First-principles data

| compound | symmetry | method | result |
|---|---|---|---|
| Al2SeO6 | Pnnm, orthorhombic | r²SCAN | mean on-site force constant Φii of Al 314 N/m; mean on-site force constant Φii of Se 772 N/m; mean on-site force constant Φii of O 305 N/m |
| Cs2NiF6 | Fm-3m | r2SCAN+U | mean on-site force constant Φii of Cs 34 N/m; mean on-site force constant Φii of Ni 765 N/m; mean on-site force constant Φii of F 143 N/m |
| Ca3Al3SbSi2O14 | P321 | r²SCAN | mean on-site force constant Φii of Ca 104 N/m; mean on-site force constant Φii of Al 427 N/m; mean on-site force constant Φii of Sb 670 N/m; mean on-site force constant Φii of Si 764 N/m; mean on-site force constant Φii of O 296 N/m |
| Ga2GeO5 | Cmcm, orthorhombic | r²SCAN | mean on-site force constant Φii of Ga 297 N/m; mean on-site force constant Φii of Ge 439 N/m; mean on-site force constant Φii of O 271 N/m |
| LaCoIn5 | P4/mmm | r²SCAN | mean on-site force constant Φii of La 131 N/m; mean on-site force constant Φii of Co 89 N/m; mean on-site force constant Φii of In 77 N/m |
| Cs2SeBr4 | I4/mmm, tetragonal | r2SCAN+rVV10 | mean on-site force constant Φii of Cs 28 N/m; mean on-site force constant Φii of Se 84 N/m; mean on-site force constant Φii of Br 46 N/m |
| VCa2N3 | C2/c, monoclinic | r²SCAN | mean on-site force constant Φii of Ca 114 N/m; mean on-site force constant Φii of V 640 N/m; mean on-site force constant Φii of N 232 N/m |
| enargite-type Cu3SbS4 | - | r²SCAN | mean on-site force constant Φii of Cu 64 N/m; mean on-site force constant Φii of Sb 206 N/m; mean on-site force constant Φii of S 128 N/m |
| GaInZnSe3S | P1, triclinic | r2SCAN+rVV10 | mean on-site force constant Φii of Zn 101 N/m; mean on-site force constant Φii of In 151 N/m; mean on-site force constant Φii of Ga 166 N/m; mean on-site force constant Φii of Se 133 N/m; mean on-site force constant Φii of S 139 N/m |
| KBOC (K3B6O10Cl) | R3m, rhombohedral | r²SCAN | mean on-site force constant Φii of K 43 N/m; mean on-site force constant Φii of B 598 N/m; mean on-site force constant Φii of O 443 N/m; mean on-site force constant Φii of Cl 21 N/m |
| MnBi6Se10 | R-3m, rhombohedral | r2SCAN+rVV10 | mean on-site force constant Φii of Bi 88 N/m; mean on-site force constant Φii of Mn 50 N/m; mean on-site force constant Φii of Se 75 N/m |
| V3CrZn2O8 | R-3, rhombohedral | r2SCAN+U | mean on-site force constant Φii of Zn 167 N/m; mean on-site force constant Φii of Cr 353 N/m; mean on-site force constant Φii of V 312 N/m; mean on-site force constant Φii of O 227 N/m |
| Rb2NaP | P63/mmc | r2SCAN+rVV10 | mean on-site force constant Φii of Rb 30 N/m; mean on-site force constant Φii of Na 28 N/m; mean on-site force constant Φii of P 45 N/m |
| Mn3PSe8 | R-3m, rhombohedral | r2SCAN+rVV10 | mean on-site force constant Φii of Mn 185 N/m; mean on-site force constant Φii of P 132 N/m; mean on-site force constant Φii of Se 115 N/m |
| KNaPrTaO5 | P4/nmm | r²SCAN | mean on-site force constant Φii of K 29 N/m; mean on-site force constant Φii of Na 74 N/m; mean on-site force constant Φii of Pr 198 N/m; mean on-site force constant Φii of Ta 688 N/m; mean on-site force constant Φii of O 202 N/m |
| NbGe | P213 | r²SCAN | mean on-site force constant Φii of Nb 195 N/m; mean on-site force constant Φii of Ge 146 N/m |
| stannite-type copper cadmium tin selenide | - | r²SCAN | mean on-site force constant Φii of Cu 57 N/m; mean on-site force constant Φii of Cd 82 N/m; mean on-site force constant Φii of Sn 170 N/m; mean on-site force constant Φii of Se 122 N/m |
| alpha-HgI2 | P42/nmc | r2SCAN+rVV10 | mean on-site force constant Φii of Hg 64 N/m; mean on-site force constant Φii of I 58 N/m |
| Mn3GaVSe8 | R3m | r²SCAN | mean on-site force constant Φii of Mn 125 N/m; mean on-site force constant Φii of Ga 128 N/m; mean on-site force constant Φii of V 101 N/m; mean on-site force constant Φii of Se 98 N/m |
| Rb4OBr2 | I4/mmm, tetragonal | r2SCAN+rVV10 | mean on-site force constant Φii of Rb 32 N/m; mean on-site force constant Φii of O 70 N/m; mean on-site force constant Φii of Br 19 N/m |
| V4SrO9 | P4/n, tetragonal | r2SCAN+U | mean on-site force constant Φii of Sr 121 N/m; mean on-site force constant Φii of V 569 N/m; mean on-site force constant Φii of O 250 N/m |
| LiZn(CO3)(OH) | Pmn21, orthorhombic | r²SCAN | mean on-site force constant Φii of Li 75 N/m; mean on-site force constant Φii of Zn 188 N/m; mean on-site force constant Φii of H 260 N/m; mean on-site force constant Φii of C 910 N/m; mean on-site force constant Φii of O 402 N/m |
| strontium orthosilicate (Sr2SiO4) | Fddd, orthorhombic | r²SCAN | mean on-site force constant Φii of Sr 130 N/m; mean on-site force constant Φii of Si 703 N/m; mean on-site force constant Φii of O 247 N/m |
| gadolinium titanate pyrochlore | - | r²SCAN | mean on-site force constant Φii of Gd 198 N/m; mean on-site force constant Φii of Ti 274 N/m; mean on-site force constant Φii of O 187 N/m |